DFT results

r2SCAN+rVV10 gives layered hexagonal phase of BeO with a zinc cation fraction of 16.7%, constrained to stay flat (zero pressure, one Be40Zn8O48 SQS) a mean Bader charge of Be of 1.76 e, a mean Bader charge of Zn of 1.31 e and a mean Bader charge of O of -1.69 e.